First-principles data

Calculations on a self-trapped hole (STH) in K3ErSi3O8(OH)2 (space group No. 62) with r2SCAN yield a trapping energy of 1.16 eV, a level above valence band of 3.04 eV and a distortion energy of 1.88 eV.
With r2SCAN, we obtain for a neutral barium vacancy in Ba4La2Cu6O13 (space group No. 69) (Ba-rich regime) a formation energy of 7.63 eV.
Calculations on an aluminum-on-lanthanum antisite in La4Al2O9 (space group No. 14) (Wyckoff position 4e at (0.47, 0.58, 0.19)) with r2SCAN with HSE06 band edges (remark: further charges may be stable) yield a unpaired electrons (charge 0) of 0.00, a unpaired electrons (charge -1) of 1 and a unpaired electrons (charge -2) of 0.00.
With r2SCAN+rVV10 with HSE06 band edges, we obtain for a magnesium vacancy in AgMg2GaTe4 (space group No. 121) (optimal growth conditions for forming the defect) (remark: further charges may be stable) a formation energy with Fermi level at valence band top (charge +2) of 1.95 eV, a formation energy with Fermi level at valence band top (charge -1) of 2.16 eV and a formation energy with Fermi level at valence band top (charge -2) of 3.10 eV.
Calculations on a phosphorus vacancy in Sr2ZnP2 (space group No. 36) (on the 4a site, fractional coordinates 0, 0.44, 0.8) with HSE06 (remark: further charges may be stable) yield a transition level above valence band (+2/+1) of 0.57 eV, a transition level below conduction band (+2/+1) of 0.98 eV, a transition level above valence band (+1/0) of 1.23 eV, a transition level below conduction band (+1/0) of 0.32 eV, a transition level above valence band (0/-1) of 1.45 eV and a transition level below conduction band (0/-1) of 0.09 eV.
With HSE06, we obtain for the (10-1) surface of Sr2SnGeTe4 (space group P2/m) (ending in SrGeTe2 over Te, from the bulk band edges) an ionization potential of 4.58 eV.
With r2SCAN+rVV10, we obtain for a configurationally random alloy of Sc0.267Pb0.733S (space group No. 225) (remark: The cell didn't keep the structure that is given, since its atoms moved up to 1.2 Å from their sites and it was strained by 10%, so its values are those of a distorted form) a mixing energy of 32.7 meV/atom, an interaction parameter of 0.334 eV per shared site, a density of 6.47 g/cm³ and a volume above Vegard's law of 8.0 %.
Calculations on TlPbPO4 (space group No. 11) with r2SCAN+rVV10 yield a calculated least direct gap of 3.70 eV and a calculated band gap with spin-orbit coupling of 3.31 eV.
With r2SCAN+rVV10 with HSE06 band edges, we obtain for interstitial Rb in RbKS (space group Pnma) a transition level above valence band (+1/0) of 3.33 eV and a transition level below conduction band (+1/0) of 0.08 eV.
Calculations on the (001) surface plane of BaCaAg (space group No. 14) (top layer Ca, then Ba) with r2SCAN yield a surface energy of 0.55 J/m².
With HSE06, we obtain for interstitial F in CaIn2F8 (space group C2/m) a transition level above valence band (+1/0) of 1.07 eV, a transition level below conduction band (+1/0) of 5.83 eV, a transition level above valence band (0/-1) of 2.67 eV and a transition level below conduction band (0/-1) of 4.23 eV.
With r2SCAN, we obtain for the (011) surface plane of Ca2Cu2Ga (space group No. 71) (top layer Ca, then Cu) a work function of 2.54 eV.